Crystal, Symmetry, System, Theory, Remark, Result
In5P2Bi3, I-4m2, -, DFT (r2SCAN), -, lowest zone-centre optic mode frequency (negative when imaginary) 21.21 cm⁻¹
HfPbSe₃Te, P3m1, -, rVV10, -, lowest zone-centre optic mode frequency (negative when imaginary) 16.42 cm⁻¹
InBi, P4/nmm, -, DFT (r2SCAN), doubtful: it relaxed to a cell whose proportions differ from the given one's by over 8%, lowest zone-centre optic mode frequency (negative when imaginary) 40.87 cm⁻¹
ordered W₀.₅Mo₀.₅Si₀.₅Ge₁.₅, Cm, [100] axis strained uniaxially by -0.5%, DFT (r2SCAN), -, lowest zone-centre optic mode frequency (negative when imaginary) 126.3 cm⁻¹
Na₂CuPS₄, I4̄, -, PET-OMAD-S (machine-learned potential), -, lowest zone-centre optic mode frequency (negative when imaginary) 54.79 cm⁻¹
Pd₃Sn₂S₂, R3̄m, -, DFT (PBEsol), -, lowest zone-centre optic mode frequency (negative when imaginary) 35.59 cm⁻¹; ρ_ph(300 K) in the ab plane 98.47 μΩ·cm; phonon-limited resistivity along the c axis at 300 K 104.4 μΩ·cm; λ_ep 0.786; electron MFP at 300 K 4.952 nm
CsCuC₂, P4/mmm, in the unit cell of RbCuC₂, LDA+SOC, -, lowest zone-centre optic mode frequency (negative when imaginary) -33.25 cm⁻¹
Cs₂SnH₆, P3̄m1, -, hybrid DFT (HSE06), -, lowest zone-centre optic mode frequency (negative when imaginary) 51.29 cm⁻¹
SnCSi, Imm2, -, DFT (r2SCAN), -, lowest zone-centre optic mode frequency (negative when imaginary) 91.37 cm⁻¹
ε-Cu₃Sn, Pmmn, (001)-plane biaxial strain: +0.8%, DFT (r2SCAN), -, lowest zone-centre optic mode frequency (negative when imaginary) 95.23 cm⁻¹
AgPdO₂, Pmmm, -, PET-OMAD-S (machine-learned potential), -, lowest zone-centre optic mode frequency (negative when imaginary) 106.3 cm⁻¹
TiZn, P4/nmm, on the lattice of TiAg, DFT (r2SCAN), -, lowest zone-centre optic mode frequency (negative when imaginary) 94.73 cm⁻¹